Computed values

| formula | case | functional | remark | result |
|---|---|---|---|---|
| amorphous oxide with a metal composition of In:Ga:Zn = 1:3:2 | Ga atom (neighbours O at 1.81, 1.84, 1.87 and 1.91 Å; nearest metal Ga at 2.77 Å; 3.61 Å from the defect) at an O vacancy (charge +1; the missing O was bonded to 3 Ga; nearest metals Ga at 1.9 Å, Ga at 1.9 Å, Ga at 2.1 Å, Ga at 3.5 Å and Ga at 3.6 Å) | LAK on r2SCAN geometries | a learned potential made the glass; this form is never the stable one in HSE06 | s-projected atomic spin population (PAW sphere) 0.005 electrons; α minus β p-electron population in the atom's PAW sphere 0.006 electrons; d contribution to the atomic spin moment inside the PAW sphere 0.001 electrons |
| amorphous InGaZnO4 (cooled at 3 K/ps) | O atom (neighbours Ga at 1.87 Å (which has 4 O), Ga at 1.88 Å (5 O), Zn at 1.99 Å (4 O); 2.63 Å from the defect) at interstitial H (charge 0; as H on metal; nearest metals Zn at 1.8 Å, Zn at 1.9 Å, Ga at 2.5 Å, Zn at 2.8 Å and Ga at 3.2 Å) | LAK on r2SCAN geometries | a learned potential made the glass; the structure isn't a minimum in HSE06; this form is never the stable one in HSE06 | s-projected atomic spin population (PAW sphere) 0.003 electrons; α minus β p-electron population in the atom's PAW sphere 0.059 electrons |
| amorphous GaZnO_x (Ga/Zn = 1/1) | Ga atom (neighbours O at 1.84, 1.87 and 1.98 Å; nearest metal Ga at 2.86 Å; 1.95 Å from the defect) with the most spin in its sphere at an O vacancy holding one H (charge 0; as H on metal; the missing O was bonded to 2 Ga and 1 Zn; nearest metals Ga at 1.6 Å, Ga at 2.0 Å, Zn at 2.2 Å, Ga at 3.3 Å and Ga at 3.5 Å) | LAK on r2SCAN geometries | a learned potential made the glass; it may ionize in a larger cell; this form is never the stable one in HSE06 | s-projected atomic spin population (PAW sphere) 0.191 electrons; α minus β p-electron population in the atom's PAW sphere 0.118 electrons; d contribution to the atomic spin moment inside the PAW sphere -0.002 electrons |
| amorphous oxide with a metal composition of In:Ga:Zn = 2:2:1 | Zn atom (neighbours O at 1.95, 1.95, 1.97 and 2.06 Å; H at 2.03 Å; nearest metal Zn at 2.92 Å; 2.03 Å from the defect) at interstitial H (charge 0; as H on metal; nearest metals Zn at 2.0 Å, Zn at 2.1 Å, Ga at 2.8 Å, Zn at 2.9 Å and Ga at 3.0 Å) | LAK on r2SCAN geometries | a learned potential made the glass; this form is never the stable one in HSE06 | s-projected atomic spin population (PAW sphere) -0.008 electrons; α minus β p-electron population in the atom's PAW sphere -0.006 electrons; d contribution to the atomic spin moment inside the PAW sphere 0.029 electrons |
| non-crystalline Ga2O3 | O atom (neighbours Ga at 1.86 Å (which has 4 O), Ga at 1.92 Å (4 O), Ga at 1.99 Å (5 O); 2.9 Å from the defect) at an O vacancy (charge +1; the missing O was bonded to 3 Ga; nearest metals Ga at 1.7 Å, Ga at 2.0 Å, Ga at 2.3 Å, Ga at 3.3 Å and Ga at 3.3 Å) | r2SCAN | a learned potential made the glass; this form is never the stable one in HSE06 | s-projected atomic spin population (PAW sphere) 0.007 electrons; α minus β p-electron population in the atom's PAW sphere 0.047 electrons |
| amorphous InZnO_x (In/Zn = 1/2) | Zn atom (neighbours O at 1.95, 1.99 and 2.00 Å; H at 1.64 and 1.85 Å; nearest metal Zn at 2.80 Å; 1.64 Å from the defect) at an O vacancy holding two H (charge +1; as two H on metals; the missing O was bonded to 1 In and 3 Zn; nearest metals Zn at 1.7 Å, In at 1.9 Å, Zn at 2.2 Å, Zn at 2.7 Å and In at 3.2 Å) | LAK on r2SCAN geometries | a learned potential made the glass; this form is never the stable one in HSE06 | s-projected atomic spin population (PAW sphere) -0.012 electrons; α minus β p-electron population in the atom's PAW sphere -0.005 electrons; d contribution to the atomic spin moment inside the PAW sphere 0.095 electrons |
| amorphous oxide with a metal composition of In:Ga:Zn = 2:1:1 | In atom (neighbours O at 2.05, 2.12, 2.16, 2.19 and 2.23 Å; H at 2.02 Å; nearest metal Zn at 3.01 Å; 2.02 Å from the defect) at interstitial H (charge 0; as H on metal; nearest metals Zn at 1.8 Å, Zn at 1.9 Å, In at 2.0 Å, Zn at 2.4 Å and Ga at 3.2 Å) | HSE06 on r2SCAN geometries | a learned potential made the glass; this form is never the stable one in HSE06 | s-projected atomic spin population (PAW sphere) -0.007 electrons; α minus β p-electron population in the atom's PAW sphere 0.002 electrons; d contribution to the atomic spin moment inside the PAW sphere 0.018 electrons |
| amorphous In-Ga-Zn oxide (In:Ga:Zn = 1:3:6) | Zn atom (neighbours O at 1.93, 1.97 and 2.06 Å; nearest metal Ga at 2.97 Å; 1.91 Å from the defect) at an O vacancy (charge +1; the missing O was bonded to 1 Ga and 3 Zn; nearest metals Ga at 1.8 Å, Zn at 1.9 Å, Zn at 2.3 Å, Zn at 2.7 Å and Zn at 3.0 Å) | LAK on r2SCAN geometries | a learned potential made the glass; this form is never the stable one in HSE06 | s-projected atomic spin population (PAW sphere) 0.027 electrons; α minus β p-electron population in the atom's PAW sphere 0.037 electrons; d contribution to the atomic spin moment inside the PAW sphere 0.013 electrons |
| amorphous In-Ga-Zn oxide (In:Ga:Zn = 1:2:1) | In atom (neighbours O at 2.12, 2.15, 2.21, 2.22, 2.27 and 2.27 Å; nearest metal Ga at 2.99 Å; 4.83 Å from the defect) at an O vacancy (charge +1; the missing O was bonded to 2 Ga and 1 Zn; nearest metals Ga at 1.6 Å, Zn at 2.6 Å, Ga at 2.7 Å, Ga at 2.9 Å and Ga at 3.1 Å) | HSE06 on r2SCAN geometries | a learned potential made the glass; this form is never the stable one in HSE06 | s-projected atomic spin population (PAW sphere) 0.002 electrons; α minus β p-electron population in the atom's PAW sphere 0.001 electrons; d contribution to the atomic spin moment inside the PAW sphere 0.001 electrons |
| amorphous InGaO_x (In/Ga = 1/5) | Ga atom (neighbours O at 1.83, 1.85 and 1.90 Å; nearest metal Ga at 3.15 Å; 1.72 Å from the defect) at an O vacancy (charge +1; the missing O was bonded to 3 Ga; nearest metals Ga at 1.7 Å, Ga at 1.8 Å, Ga at 2.3 Å, Ga at 2.7 Å and Ga at 3.4 Å) | HSE06 on r2SCAN geometries | a learned potential made the glass; the structure isn't a minimum in HSE06; this form is never the stable one in HSE06 | s-projected atomic spin population (PAW sphere) 0.038 electrons; α minus β p-electron population in the atom's PAW sphere 0.055 electrons; d contribution to the atomic spin moment inside the PAW sphere 0.014 electrons |
| amorphous oxide with a metal composition of In:Ga:Zn = 2:3:1 | O atom (neighbours Ga at 1.86 Å (which has 4 O), Ga at 1.88 Å (3 O), In at 2.27 Å (6 O); 3.26 Å from the defect) at an O vacancy (charge +1; the missing O was bonded to 2 Ga and 1 Zn; nearest metals Ga at 1.8 Å, Zn at 2.1 Å, Ga at 2.2 Å, Zn at 2.8 Å and Ga at 3.2 Å) | LAK on r2SCAN geometries | a learned potential made the glass; it may ionize in a larger cell; this form is never the stable one in HSE06 | s-projected atomic spin population (PAW sphere) 0.007 electrons; α minus β p-electron population in the atom's PAW sphere 0.052 electrons |
| amorphous oxide with a metal composition of In:Ga:Zn = 5:1:6 | In atom (neighbours O at 2.05, 2.07 and 2.12 Å; nearest metal Zn at 2.73 Å; 1.63 Å from the defect) with the most spin in its sphere at an O vacancy (charge +1; the missing O was bonded to 1 In and 3 Zn; nearest metals In at 1.6 Å, Zn at 2.0 Å, Zn at 2.2 Å, Zn at 2.6 Å and Zn at 3.0 Å) | LAK on r2SCAN geometries | a learned potential made the glass; this form is never the stable one in HSE06 | s-projected atomic spin population (PAW sphere) 0.092 electrons; α minus β p-electron population in the atom's PAW sphere 0.094 electrons; d contribution to the atomic spin moment inside the PAW sphere 0.004 electrons |
| amorphous InZnO_x (In/Zn = 1/3) | O atom (neighbours Zn at 1.96 Å (which has 4 O), Zn at 1.99 Å (5 O), Zn at 2.00 Å (4 O), In at 2.34 Å (6 O); 3.44 Å from the defect) at an O vacancy (charge +1; the missing O was bonded to 2 In and 2 Zn; nearest metals Zn at 1.8 Å, Zn at 2.3 Å, In at 2.4 Å, In at 2.6 Å and Zn at 2.8 Å) | r2SCAN | a learned potential made the glass; it may ionize in a larger cell; this form is never the stable one in HSE06 | s-projected atomic spin population (PAW sphere) 0.005 electrons; α minus β p-electron population in the atom's PAW sphere 0.041 electrons |
| amorphous oxide with a metal composition of In:Ga:Zn = 1:4:1 | Ga atom (neighbours O at 1.89, 1.89, 1.92, 2.01 and 2.02 Å; H at 2.14 Å; nearest metal Ga at 2.91 Å; 2.14 Å from the defect) at interstitial H (charge 0; as H on metal; nearest metals Zn at 2.0 Å, Ga at 2.1 Å, Ga at 2.6 Å, Ga at 2.9 Å and Ga at 3.2 Å) | r2SCAN | a learned potential made the glass; this form is never the stable one in HSE06 | s-projected atomic spin population (PAW sphere) -0.005 electrons; α minus β p-electron population in the atom's PAW sphere -0.005 electrons; d contribution to the atomic spin moment inside the PAW sphere 0.007 electrons |
| amorphous In-Ga-Zn oxide (In:Ga:Zn = 1:1:2) | O atom (neighbours Ga at 1.81 Å (which has 3 O), In at 2.10 Å (6 O), In at 2.25 Å (6 O); 2.85 Å from the defect) at an O vacancy (charge +1; the missing O was bonded to 1 Ga and 3 Zn; nearest metals Ga at 1.8 Å, Zn at 2.1 Å, Zn at 2.2 Å, Zn at 2.2 Å and In at 2.9 Å) | r2SCAN | a learned potential made the glass; it may ionize in a larger cell; this form is never the stable one in HSE06 | s-projected atomic spin population (PAW sphere) 0.005 electrons; α minus β p-electron population in the atom's PAW sphere 0.055 electrons |
| amorphous GaZnO_x (Ga/Zn = 2/1) | Ga atom (neighbours O at 1.79, 1.82 and 1.83 Å; nearest metal Ga at 2.87 Å; 2.15 Å from the defect) at an O vacancy holding one H (charge 0; as H on metal; the missing O was bonded to 2 Ga and 1 Zn; nearest metals Zn at 1.6 Å, Ga at 1.9 Å, Ga at 2.2 Å, Zn at 3.3 Å and Zn at 3.6 Å) | LAK on r2SCAN geometries | a learned potential made the glass; this form is never the stable one in HSE06 | s-projected atomic spin population (PAW sphere) 0.018 electrons; α minus β p-electron population in the atom's PAW sphere 0.056 electrons; d contribution to the atomic spin moment inside the PAW sphere 0.019 electrons |